Formula & Symmetry & Functional & Formation enthalpy [eV/atom] \\
\hline
ordered LaSi$_{0.25}$Ge$_{0.75}$ & Cm, monoclinic & DFT (PBEsol) & -0.84 \\